First-principles data

rev-vdW-DF2 gives H2(ads) on Mo(110) precovered with cyclopentadienyl (Cp) groups at 1.7 per nm² (1.75 nm² cell) (remark: this method missed its lab check on clean surfaces; it may split as it lands; the clean surface's cell may differ in width) a change in adsorption energy from the clean surface (positive if weaker) of 0.02 eV.